Calculated properties

Calculations on B2 CsBr with r²SCAN+D4 yield a highest phonon at Γ with LO-TO splitting of 111 cm⁻¹ and a LO phonon at Γ of 111 cm⁻¹. In the lab, it shows a zone-centre LO phonon of 112 cm⁻¹ (infrared reflectivity oscillator fit).